First-principles data

Compound, Space group, System, Method, Remark, Result
one excess Ag atom in hydrogenated a-Si with 10% H, -, "energetically preferred site of each cell, arithmetic mean over cells", r²SCAN+rVV10 on r²SCAN geometries, not checked against measurements; a learned potential made the glass, E(+/-) - E_VBM 0.58 eV
F⁻-mediated splitting of Ge(SiH₃)(OH)₂-SiH₃ (SiGe model cluster) at its Ge–Si bond under aqueous conditions, -, "6 extra explicit H2O, [etchant] = 1 M, direct route, no adduct", ωB97M-V/C-PCM//B3LYP-D4, this method missed its lab check; the change with temperature is unreliable; ωB97M-V's barriers for Ge and SiGe are far above those from measured etch rates, "log₁₀(k_TST/s⁻¹) per bond (80 °C, [etchant] = 1 M) -6.0"
"substrate-free Hf₀.₅Zr₀.₅O₂ film with a thickness of 6 cation layers, cut parallel to the (001) plane of the polar Pca21 crystal", -, "polar axis c, Hf and Zr in alternate planes, with 2 × (O replaced by NH) on each face per 26 Å² cell, faces named by its polarization as cut", LDA on r²SCAN+rVV10 geometries, not checked against measurements, parent bulk phase energy with the monoclinic (P21/c) bulk set to zero 43.9 meV per cation
F adatom on clean GaAs(110), -, at an adsorbate coverage of 0.74 per square nanometre, r²SCAN+rVV10, -, surface distortion energy 0.96 eV; interaction energy of the deformed adsorbate and surface -4.74 eV; change in nonlocal dispersion energy on adsorption -0.05 eV; adsorption-induced change in zero-point energy 0.05 eV; ω_max of the adsorbate (harmonic) 622 cm^-1
Si₃Ge (P-4m2) doped with boron to 3.8×10²⁰ cm⁻³ (3.12% of the germanium sites), -, "ordered alloy, periodically repeated neutral dopants, lattice constants fixed at the undoped r2SCAN values, no SOC", HSE06 on r²SCAN geometries, not checked against measurements, "root-mean-square matrix element for hole scattering by dopants, multiplied by the cell volume, at wavevector transfer 0.49 Å⁻¹ and 0.25 eV from the band edge 15 eV Å³"
surface reaction CH₃NHCH_ads → CH₃NHC_ads + H_ads on single-crystal W(110), -, -, rev-vdW-DF2, this method missed its lab check, Ea from the adsorbed reactant 0.27 eV
amorphous Al2O3 with 7.2 OH per nm², -, "reaction O-H* + MoO2Cl2 → O-MoO2Cl* + HCl at a full inhibitor layer of phenol (bound by phenol + OH* → C6H5O* + H2O; 3.6 per nm²), less one molecule per cell,, 1.11 nm² cell, gas at 10 Pa", transition-state theory on r²SCAN+rVV10, not checked against measurements; one patch of a glass that a learned potential made; the slab has a lower form; with estimated vibrations, log10(k_des/s⁻¹) of the gaseous product at 400 °C 12.6; log10 γ (γ = reaction probability per collision) at 400 °C -4.5
amorphous In-Ga-Zn oxide (In:Ga:Zn = 1:1:2), -, "In atom (bonded to 6 O; to 5 O without the defect; 2.87 Å from the defect) at interstitial H (charge -1; as a hydroxyl; nearest metals Ga at 2.5 Å, Zn at 2.8 Å, In at 2.9 Å, Ga at 3.0 Å and Zn at 3.3 Å)", HSE06 on r²SCAN geometries, "such values missed their lab check, which had only other elements; a learned potential made the glass; metals trap two of the electrons, and in HSE06 such forms are almost never as stable as charge +1; includes a lasting rearrangement of the glass", ¹¹⁵In quadrupolar coupling constant C_Q -214 MHz
bare (111)-oriented rhodium surface, -, "C atom (in C2H6Al; bonded to 3 H and Al) of reacted AlHMe2 (split into C2H6Al (on Rh) and H (on Rh)), surface concentration Γ = 1.01 nm⁻²", r²SCAN ΔSCF on r²SCAN+rVV10 geometries, not checked against measurements; other products may be lower, "core-level C 1s binding-energy shift (relative to C bonded to 3 H and Al in gaseous AlHMe2, after adding the adsorbate-free surface's work function) -1.24 eV; initial-state part of the C 1s shift (relative to C bonded to 3 H and Al in gaseous AlHMe2, after adding the adsorbate-free surface's work function) 0.75 eV; final-state (screening) part of the C 1s shift (relative to C bonded to 3 H and Al in gaseous AlHMe2, after adding the adsorbate-free surface's work function) -1.99 eV"
gaseous Y(SiH3)Cl2, -, name: dichloro(silyl)yttrium, ωB97M-V without VV10//ωB97X-D3(BJ), -, permanent dipole moment (PDM) 1.09 D
densified a-SiO₂, -, "one CO molecule, min.-energy site, 1 cell, d(center–nearest atom) = 2.85 Å in pristine glass, min. contact d(C···O) = 2.77 Å", PBE0-D3(BJ) on r²SCAN+rVV10 geometries, not checked against measurements; the glass is a bond-switching model, "ΔE_sol (free gas → dissolved state, negative if exothermic) -0.17 eV"
pair of neutral Sc and Pb atoms in vacuum, -, "lowest-energy state found, with respect to the isolated atoms", scalar-relativistic CCSD(T), not checked against measurements, interaction potential at an internuclear distance of 0.45 Å 3185.6 eV; interaction potential at an internuclear distance of 0.5 Å 2325.9 eV; interaction potential at an internuclear distance of 0.6 Å 1315.1 eV; interaction potential at an internuclear distance of 0.7 Å 765.2 eV; interaction potential at an internuclear distance of 0.8 Å 463.8 eV; interaction potential at an internuclear distance of 0.9 Å 294.1 eV
Mg1 O1, Fm3̄m, "shear plane (001), shear direction [100], remaining stresses zero", RPBE, the same calculation in r2SCAN missed its lab check, ideal shear strength τ_max (first peak of true stress vs. strain) 23.2 GPa
"hydroxylated monoclinic HfO2(-111), with 2.3 terminal OH and 2.3 bridging OH per nm²", -, "surface Hf atom (bonded to 6 O, and to O of the adsorbate; 1.5 Å below the adsorbate-free surface's top heavy atom; one of 2 alike) beside the adsorbed product of the step O-H* + Hf(OtBu)4 → O-Hf(OtBu)3* + tBuOH, coverage 0.76 per nm²", PBEsol ΔSCF on r²SCAN+rVV10 geometries, "its lab check passed, but had no case like this; its calibration, in a metal, may not carry over; the product may have lower forms; less sure for a transition metal in a compound", BE(Hf 4f7/2) relative to E_vac of the surface prior to adsorption (single-line experimental calibration) 21.16 eV
amorphous InGaZnO4, -, "Ga atom (neighbours O at 1.83, 1.85 and 1.90 Å; H at 1.58 Å; nearest metal Ga at 3.09 Å; 1.58 Å from the defect) at an O vacancy holding one H (charge +1; as H on metal; the missing O was bonded to 1 In and 3 Ga; nearest metals Ga at 2.0 Å, Ga at 2.3 Å, Ga at 2.4 Å, In at 2.5 Å and Ga at 3.7 Å)", HSE06 ΔSCF on r²SCAN geometries, "not checked against measurements; a learned potential made the glass; without the cell's charged background, about 0.2 eV higher per unit of positive charge", Ga 2p core-level binding energy shift relative to the Ga average in the defect-free film -0.06 eV
reaction Al(N(CH3)2)3* + Ti(N(CH3)2)2Cl2* → Al(N(CH3)2)3Cl* + Ti(N(CH3)2)2Cl* on Al-terminated γ-TiAl(110), -, -, r²SCAN+rVV10//rev-vdW-DF2, this method puts whole depositions too far uphill; the slab's lower magnetic state isn't used, ΔEr (each adsorbed species calculated separately) 0.14 eV